DFT results

LiRhS₂(10-10) slab (space group P-3m1, No. 164), film thickness 9.3 Å
functional: HSE06 hybrid DFT
calculated band gap Eg: 0.70 eV

SnGeSeTe(010) slab (space group R3m, No. 160), film thickness 6.3 Å
functional: HSE06 hybrid DFT
calculated band gap Eg: 0.64 eV

V₄O₂H₇F (space group P1, No. 1)
functional: HSE06 hybrid DFT
calculated band gap Eg: 1.85 eV

Zn₂ZrTi₃O₁₀ (space group Cm, No. 8)
functional: r2SCANh
calculated band gap Eg: 3.98 eV